Q: What does PBE give for orthorhombic ZnSO4·7H2O (space group P2_12_12_1, No. 19)?
A: The bulk modulus is 24 GPa.